With hybrid DFT (HSE06), we obtain for Cd substituting for Zn in Cu9Zn2Ge [P4/mmm] (1 in 8) a N(E) within ~0.4 eV of EF of 0.219 states/eV per atom.

With hybrid DFT (HSE06), we obtain for Bi_Sn in TiSn3S7Se [R3m] (1 in 6) (remark: doubtful) a calculated widest band gap in the vicinity of the Fermi level of 0.583 eV, a net spin magnetisation per cell of 0.000 μ_B and a maximum site-projected spin moment of 0.000 μ_B.

Calculations on V5Sn [Cmmm] with TM (remark: doubtful: it includes the strain energy of another functional's geometry) yield an enthalpy of formation of -0.11 eV per atom.

With hybrid DFT (HSE06), we obtain for a neutral Al vacancy (site 1 of 4) in ScAlN2 [Pm] (32-atom cell) a maximum site-projected spin moment of 0.512 μ_B.

With DFT (r2SCAN), we obtain for Cu_Zn in Hg3ZnS2Se2 [Cmm2] (1 in 4) a ΔE_sub of 1.58 eV.

With HSE12s, we obtain for Cu4Ge2SeSTe4 [Cm] (remark: doubtful: it includes the strain energy of another functional's geometry) an excess enthalpy over a mechanical mixture of Imm2 Cu2GeSeTe2 and Imm2 Cu2GeSTe2 of 1.997 meV/atom.

Calculations on v_As⁰ in B2AsP [P-4m2] (32-atom cell, from the pure elements) with r²SCAN+rVV10 (remark: doubtful: it includes the strain energy of another functional's geometry) yield a defect formation enthalpy ΔHf of 5.50 eV.

With PBEsol+SOC, we obtain for the (0 0 1) surface of TaV2N [C2/m] (5.6 Å film) a N(E) within ~0.2 eV of EF of 0.981 states/eV per atom, a maximum site-projected spin moment of 1.113 μ_B and a maximum absolute local orbital moment of 0.064 μ_B.

With DFT (r2SCAN), we obtain for Cd_Tl in pyrochlore Tl2Pt2O7 (1 in 8) a unit cell dimension a of 10.18 Å, an average distance from the dopant site to its 8 nearest neighbors of 2.412 Å and a per-atom volume change ΔV/V0 of -0.288 %.

With rev-vdW-DF2, we obtain for ZrBrClI2 [C2] an enthalpy of formation of -1.55 eV per atom.

With hybrid DFT (HSE06), we obtain for a freestanding sheet of Ta3CSe3 a conduction band minimum below the vacuum level of 4.76 eV.

With DFT-PBEsol, we obtain for a neutral K-on-Na antisite (site 1 of 2) in KNa4I5 [Immm] (30-atom cell, from the pure elements) a defect formation enthalpy ΔHf of -0.31 eV.

With DFT-PBEsol, we obtain for Ba2Cu4Zn5 [C2/m] a N(E) within ~0.4 eV of EF of 0.455 states/eV per atom.

Calculations on Sr5Ga2Bi [Fmmm] with DFT (r2SCAN) yield a N(E) within ~0.4 eV of EF of 0.800 states/eV per atom.

With DFT-PBEsol, we obtain for Nb_Zn in ilmenite-type zinc metastannate [R-3] (1 in 8) a ΔE_sub of -0.71 eV.

Calculations on Ru substituting for Rh in V7Rh [Im-3m] (1 in 4) with DFT (r2SCAN) yield a unit cell dimension a of 5.953 Å, an average distance from the dopant site to its 8 nearest neighbors of 2.554 Å and a per-atom volume change ΔV/V0 of 0.017 %.